Simulation summary

At the r2SCAN+SOC level, Au₃In₅Sn(010) (Imm2) (film thickness 13.9 Å) shows a N(E) within ~0.2 eV of EF of 0.387 states/eV per atom.